compound	case	functional	remark	quadrupole coupling C_Q of ¹¹⁵In [MHz]
amorphous 2:1:2 indium-gallium-zinc oxide	In atom (bonded to 5 O; to 6 O without the defect; 2.37 Å from the defect) at an O vacancy (charge +2; the missing O was bonded to 2 In, 1 Ga and 1 Zn; nearest metals Zn at 1.9 Å, Ga at 2.0 Å, In at 2.4 Å, In at 2.6 Å and Ga at 3.3 Å)	LAK on r2SCAN geometries	such values missed their lab check, which had only other elements; a learned potential made the glass	305